DFT results

r2SCAN gives intermetallic WNiPt2 (#139) a nearest neighbours (Pt–Pt) of 2.69 Å and a nearest neighbours (W–Ni) of 2.69 Å.